Computed values

We ran r2SCAN on tetragonal Pd<sub>2</sub>CaGe<sub>2</sub> (space group I4/mmm, tetragonal) and found that its spin polarisation of the current, negative for the minority spin is 0.0 %, its lowest plasma frequency of any direction is 5.28 eV, its highest plasma frequency of any direction is 5.84 eV, its resistivity times mean free path is 11.2 10⁻¹⁶ Ω m², its resistivity times mean free path, along the best axis is 11.0 10⁻¹⁶ Ω m² and its resistivity times mean free path, along the worst axis is 11.5 10⁻¹⁶ Ω m².

We ran r2SCAN on CaAuAl (space group Pnma) and found that its formation energy is -0.75 eV/atom.

When orthorhombic niobium dioxide bromide (space group Ama2, orthorhombic) is calculated with an optimally tuned hybrid (PBE-based), the tuned share of exact exchange at short range is 40.5 % and the spread of the Wannier function that it's tuned on is 1.72 Å².

We ran HSE06 on beta-BiKP2Se6 and found that its calculated least direct gap is 2.64 eV.

We ran r2SCAN on cubic Si<sub>15</sub>C<sub>17</sub> (space group I-43m, cubic) and found that its calculated band gap is 1.69 eV.

When hexagonal V<sub>2</sub>Nb (space group P6<sub>3</sub>/mmc, hexagonal) is calculated with r2SCAN, the density is 7.15 g/cm³, the energy above competing phases is -63 meV/atom, the cohesive energy is 5.32 eV/atom and the states at Fermi level is 0.84 per eV per atom.

When orthorhombic NbK<sub>2</sub>OBr<sub>5</sub> (space group Imm2, orthorhombic) is calculated with r2SCAN+rVV10, the depth of the polar well is 17.0 meV per atom and the barrier to reversing the polarisation is 17.0 meV per atom.

We ran r2SCAN on Zr2Se3 (space group C2/m) and found that its share of sunlight that a flat surface absorbs is 56 %, its plasmonic quality −ε1/ε2 at 633 nm is 0.00, its reflectance at 633 nm is 29 % and its share of daylight that a film 10 nm thick passes is 63 %.

We ran r2SCAN on rhombohedral SmH<sub>2</sub>Cl (space group R-3m, rhombohedral) and found that its density is 5.42 g/cm³ and its energy above competing phases is 152 meV/atom.

When tetragonal gallium antimonate (space group I4<sub>1</sub>md, tetragonal) is calculated with DD-r2SCANH with spin-orbit coupling, the calculated band gap is 3.99 eV.

When rhombohedral Ti<sub>2</sub>ScB<sub>2</sub>O<sub>2</sub> (space group R-3m, rhombohedral) is calculated with r2SCAN+rVV10, from the optical spectrum, the plasma energy of the free electrons is 4.60 eV.

When monoclinic Be<sub>4</sub>IBrF<sub>6</sub> (space group Cm, monoclinic) is calculated with PBE, the net magnetic moment is 0.00 μB/atom.

We ran r2SCAN+rVV10 on Rb3Au4 (space group R-3m) and found that its density is 8.33 g/cm³, its energy above competing phases is 103 meV/atom, its cohesive energy is 2.71 eV/atom and its states at Fermi level is 0.22 per eV per atom.

We ran r2SCAN+rVV10 with independent particles and HSE06's gap on rhombohedral Ni<sub>2</sub>TlS<sub>3</sub> (space group R-3m, rhombohedral) (gap: HSE06, wavelength: 589, thickness: 500) and found that its spread of the onset of absorption between polarisations is 0.00 eV, its absorption coefficient at 589 nm is 48.06 per μm, its limiting solar efficiency of a film 500 nm thick is 29.7 % and its electronic permittivity by independent particles is 14.28.

We ran r2SCAN+rVV10 on trigonal Cd<sub>2</sub>CaSb<sub>2</sub> (space group P-3m1, trigonal) and found that its Debye mean of the sound speeds is 2.19 km/s, its highest sound speed in any direction is 3.86 km/s, its lowest sound speed in any direction is 1.73 km/s, its acoustic impedance of a polycrystal is 21.5 MRayl and its least lattice thermal conductivity at 300 K by Cahill's model is 0.44 W/(m K).

We ran r2SCAN, of the electrons alone, at long wavelengths on CaZnPCl (space group P63mc) and found that its birefringence is 0.405 and its refractive index is 2.411.

When orthorhombic PdK<sub>2</sub>Br<sub>3</sub>F (space group Amm2, orthorhombic) is calculated with HSE06, the calculated least direct gap is 2.40 eV.

When orthorhombic Zn<sub>3</sub>Se<sub>2</sub>Br<sub>2</sub> (space group Pmc2<sub>1</sub>, orthorhombic) is calculated with a calculation of effective masses (r2SCAN on HSE06+D3's structure, without spin-orbit coupling), the mean hole mass is 0.69 mₑ, the density-of-states mass of the electrons is 0.21 mₑ, the electron mass in the lightest direction is 0.19 mₑ, the electron mass in the heaviest direction is 0.28 mₑ, the electrons' distance to the next band at their edge is 0.92 eV and the density-of-states mass of the holes is 1.36 mₑ.

When tetragonal Cd<sub>3</sub>Li<sub>2</sub>SiAs<sub>4</sub> (space group I-42m, tetragonal) is calculated with r2SCAN, the volume is 21.9 Å³/atom.

When YScIr2 (space group Fm-3m) is calculated with r2SCAN, the net magnetic moment is 0.00 μB/atom.

We ran r2SCAN+rVV10 on rhombohedral Ta<sub>2</sub>SnSe<sub>4</sub> (space group R-3m, rhombohedral) and found that its volume is 22.6 Å³/atom.

We ran r2SCAN+rVV10 on tetragonal Cd<sub>5</sub>Au<sub>6</sub>Sr<sub>2</sub>O<sub>2</sub> (space group I4/mmm, tetragonal) (nonmagnetic calculation) and found that its formation energy is -0.87 eV/atom.

We ran DD-r2SCANH with spin-orbit coupling on Sr2(TeO3)Br2 (space group P1) and found that its excess of the least direct gap over the band gap by DD-r2SCANH is 0.11 eV.

We ran PBEsol on HgNb3S6 (space group P-6m2) and found that its calculated band gap is 0.00 eV.

When tetragonal CdAu<sub>2</sub>Nb<sub>5</sub> (space group P4/mmm, tetragonal) is calculated with r2SCAN, the volume is 18.2 Å³/atom.

We ran r2SCAN+rVV10 on cubic BaKSb<sub>2</sub>O<sub>6</sub> (space group Fm-3m, cubic) and found that its volume is 13.8 Å³/atom.

When rhombohedral Pd<sub>3</sub>Na<sub>7</sub>As (space group R3m, rhombohedral) (nonmagnetic calculation) is calculated with r2SCAN, the formation energy is -0.18 eV/atom.

We ran r2SCAN+rVV10 on hexagonal Bi<sub>2</sub>SrBaLi<sub>2</sub> (space group P-6m2, hexagonal) and found that its volume is 31.0 Å³/atom.

We ran a learned potential, on a structure that the potential relaxed and DFT didn't on ScBeGe (space group P-62m) and found that its volume by a learned potential, on a structure that it relaxed and DFT didn't is 15.23 Å³ per atom, its formation energy by a learned potential, on a structure that it relaxed and DFT didn't is -0.452 eV per atom and its energy above rivals by a learned potential, on a structure that it relaxed and DFT didn't is 182 meV per atom.

We ran r2SCAN, of the electrons alone, at long wavelengths on V4MoO13 (space group Pmm2) and found that its refractive index is 2.301 and its birefringence is 0.581.

When tetragonal Sn<sub>2</sub>InCl<sub>5</sub> (space group I4/mcm, tetragonal) is calculated with r2SCAN+rVV10, the formation energy is -1.17 eV/atom.

We ran PBEsol, from the Fermi surface on trigonal Nb<sub>2</sub>Zr<sub>8</sub>Sb<sub>7</sub> (space group P-31m, trigonal) and found that its mean plasma frequency is 2.20 eV.